With r²SCAN+rVV10, we obtain for rhombohedral Ge5Te6 in R-3m a colour CIELAB (L*) of 85, a colour CIELAB (a*) of -3, a colour CIELAB (b*) of -1 and a colour CIELAB (C*) of 3.

Calculations on monoclinic Al3Ag3Ca in P2_1/m with r²SCAN yield a colour CIELAB (L*) of 85, a colour CIELAB (a*) of -2, a colour CIELAB (b*) of -1 and a colour CIELAB (C*) of 2.

With r²SCAN, we obtain for trigonal PtRh2Mg3 in P-3m1 a colour CIELAB (L*) of 83, a colour CIELAB (a*) of -1, a colour CIELAB (b*) of 6 and a colour CIELAB (C*) of 6.

With r²SCAN, we obtain for orthorhombic Rh6ZrY5 in Immm a colour CIELAB (L*) of 71, a colour CIELAB (a*) of 5, a colour CIELAB (b*) of 12 and a colour CIELAB (C*) of 12.

Calculations on tetragonal In4Ca5Ge in P4/mmm with r²SCAN yield a colour CIELAB (L*) of 82, a colour CIELAB (a*) of 6, a colour CIELAB (b*) of 9 and a colour CIELAB (C*) of 10.

With r²SCAN, we obtain for cubic AlZnAuAg in F-43m a colour CIELAB (L*) of 85, a colour CIELAB (a*) of 0.00, a colour CIELAB (b*) of 0.00 and a colour CIELAB (C*) of 0.00.

With r²SCAN, we obtain for tetragonal CuPd3La2P4 in P-4m2 a colour CIELAB (L*) of 71, a colour CIELAB (a*) of -3, a colour CIELAB (b*) of -2 and a colour CIELAB (C*) of 4.

With r²SCAN, we obtain for monoclinic Bi2Ga3In8 in C2/m a colour CIELAB (L*) of 93, a colour CIELAB (a*) of 0.00, a colour CIELAB (b*) of 0.00 and a colour CIELAB (C*) of 0.00.

With r²SCAN, we obtain for orthorhombic IrPdCuS4 in Imma a colour CIELAB (L*) of 66, a colour CIELAB (a*) of 6, a colour CIELAB (b*) of -2 and a colour CIELAB (C*) of 7.

Calculations on orthorhombic CuCaSrSi3 in Fmmm with r²SCAN yield a colour CIELAB (L*) of 69, a colour CIELAB (a*) of 1, a colour CIELAB (b*) of -3 and a colour CIELAB (C*) of 3.

Calculations on orthorhombic GaIr5Hf2 in Pbam with r²SCAN yield a colour CIELAB (L*) of 76, a colour CIELAB (a*) of -1, a colour CIELAB (b*) of -2 and a colour CIELAB (C*) of 3.

Calculations on cubic Pd6Mn2B in Fm-3m with r²SCAN yield a colour CIELAB (L*) of 83, a colour CIELAB (a*) of -1, a colour CIELAB (b*) of 3 and a colour CIELAB (C*) of 3.

With r²SCAN, we obtain for MgAu12Al6 in R-3 a colour CIELAB (L*) of 86, a colour CIELAB (a*) of 1, a colour CIELAB (b*) of 3 and a colour CIELAB (C*) of 3.

Calculations on orthorhombic AuAgMg in Imm2 with r²SCAN yield a colour CIELAB (L*) of 94, a colour CIELAB (a*) of -5, a colour CIELAB (b*) of 20 and a colour CIELAB (C*) of 20.

Calculations on hexagonal Zn3AuPtIrZr3 in P-6 with r²SCAN yield a colour CIELAB (L*) of 80, a colour CIELAB (a*) of -3, a colour CIELAB (b*) of 1 and a colour CIELAB (C*) of 3.

Calculations on monoclinic SnGaAg2 in P2_1/m with r²SCAN yield a colour CIELAB (L*) of 89, a colour CIELAB (a*) of 1, a colour CIELAB (b*) of 2 and a colour CIELAB (C*) of 2.

With r²SCAN, we obtain for SrMgPd2Zn2 in P-3m1 a colour CIELAB (L*) of 90, a colour CIELAB (a*) of -3, a colour CIELAB (b*) of 19 and a colour CIELAB (C*) of 20.

Calculations on Mg3InGa8 in P3m1 with r²SCAN yield a colour CIELAB (L*) of 95, a colour CIELAB (a*) of 0.00, a colour CIELAB (b*) of -1 and a colour CIELAB (C*) of 1.

With r²SCAN, we obtain for orthorhombic In4PdYb in Cmcm a colour CIELAB (L*) of 86, a colour CIELAB (a*) of 0.00, a colour CIELAB (b*) of 1 and a colour CIELAB (C*) of 1.

With r²SCAN, we obtain for hexagonal Cu3Ni2Hf3 in P-62m a colour CIELAB (L*) of 76, a colour CIELAB (a*) of 4, a colour CIELAB (b*) of -3 and a colour CIELAB (C*) of 4.

With r²SCAN, we obtain for SrMg2Si2 in I4/mmm a colour CIELAB (L*) of 76, a colour CIELAB (a*) of -3, a colour CIELAB (b*) of 3 and a colour CIELAB (C*) of 5.

With r²SCAN, we obtain for orthorhombic Ga4PtRuSc2 in Amm2 a colour CIELAB (L*) of 76, a colour CIELAB (a*) of 3, a colour CIELAB (b*) of 0.00 and a colour CIELAB (C*) of 3.

Calculations on orthorhombic Ga3IrHf4 in Pmm2 with r²SCAN yield a colour CIELAB (L*) of 76, a colour CIELAB (a*) of 2, a colour CIELAB (b*) of 4 and a colour CIELAB (C*) of 5.

Calculations on monoclinic BiSn2Y6Te3 in C2/m with r²SCAN+rVV10 yield a colour CIELAB (L*) of 67, a colour CIELAB (a*) of 0.00, a colour CIELAB (b*) of 2 and a colour CIELAB (C*) of 2.

Calculations on NbRuRhPt in Pmmm with r²SCAN yield a colour CIELAB (L*) of 85, a colour CIELAB (a*) of 0.00, a colour CIELAB (b*) of 1 and a colour CIELAB (C*) of 1.

Calculations on LaAu6Al4 in P-6m2 with r²SCAN yield a colour CIELAB (L*) of 82, a colour CIELAB (a*) of 2, a colour CIELAB (b*) of 5 and a colour CIELAB (C*) of 5.

Calculations on tetragonal Zn3Sr4Sb8 in I-42m with r²SCAN+rVV10 yield a colour CIELAB (L*) of 59, a colour CIELAB (a*) of 18, a colour CIELAB (b*) of -10 and a colour CIELAB (C*) of 21.

With r²SCAN, we obtain for rhombohedral In2Mg2LaCa2 in R-3m a colour CIELAB (L*) of 77, a colour CIELAB (a*) of -2, a colour CIELAB (b*) of 3 and a colour CIELAB (C*) of 4.

Calculations on cubic AlPtIrSc in F-43m with r²SCAN yield a colour CIELAB (L*) of 73, a colour CIELAB (a*) of 5, a colour CIELAB (b*) of 18 and a colour CIELAB (C*) of 19.

Calculations on hexagonal Pd5Sr in P6/mmm with r²SCAN yield a colour CIELAB (L*) of 82, a colour CIELAB (a*) of 2, a colour CIELAB (b*) of 3 and a colour CIELAB (C*) of 3.

With r²SCAN, we obtain for Ti5Ru4Ga in P4/mmm a colour CIELAB (L*) of 81, a colour CIELAB (a*) of 0.00, a colour CIELAB (b*) of -1 and a colour CIELAB (C*) of 1.

Calculations on orthorhombic WTa3B4 in Amm2 with r²SCAN yield a colour CIELAB (L*) of 79, a colour CIELAB (a*) of -1, a colour CIELAB (b*) of 8 and a colour CIELAB (C*) of 8.